r2SCAN gives YZrGa3 (Immm) a crystallographic density Dx of 6.45 g cm⁻³, an E_hull (compound itself excluded from the hull) of 81 meV atom⁻¹, an E_coh of 4.34 eV/atom and a total DOS at the Fermi energy of 0.40 per eV per atom.

r2SCAN+rVV10 predicts that Cu2HgSiTe3Se (Cm) has a κph,a (300 K, r2SCAN BTE) of 1.84 W/m·K, a r2SCAN lattice thermal conductivity κL in the b direction at 300 K from the phonon Boltzmann equation of 1.79 W/m·K, a κL,c(300 K) from DFT (r2SCAN) + phonon BTE of 1.62 W/m·K, a Λ50 at 300 K (phonon BTE, r2SCAN) of 52.3 nm, an average LTC at 300 K excluding isotope scattering, from r2SCAN Boltzmann transport calculations of 1.72 W/m·K and a fractional four-phonon contribution to the inverse lifetime of heat-carrying phonons at 300 K from Boltzmann transport theory at the r2SCAN level of 21.7 %.